First-principles data

We ran transition-state theory on r2SCAN+rVV10 on the reaction HfCp(NMe2)3 → Hf(C5H5)(NMe2)2* + NMe2* (HfCp(NMe2)3 = (cyclopentadienyl)tris(dimethylamido)hafnium) at a full inhibitor layer of butyltrihydroxysilane (bound by Si(nBu)(OH)3 → SiC4H11O3* + ½ H2; 5.4 per nm²) on bare Cu(111) surface (1.48 nm² surface unit cell, gas-phase pressure of 10 Pa) (remark: not checked against measurements; a surface atom is drawn up, over an unknown barrier; from a constrained structure, not a true saddle; its electronic state is in doubt; the reference layer relaxed to a lower form; with estimated vibrations) and found that its Arrhenius activation energy for reaction from the adsorbed state (250 °C) is 3.68 eV, its log10 of the forward prefactor in s⁻¹ at 250 °C, with the adsorbed state as the initial state is 9.8, its log10(k/s⁻¹) from the adsorbed state at 250 °C is -25.7 and its log10 of the probability of reaction per gas-surface collision at 250 °C is -40.3.